{"compound": "OsRe2Nb5", "space_group": "#139", "method": "r²SCAN", "magnetic moment [μB/atom]": 0.00}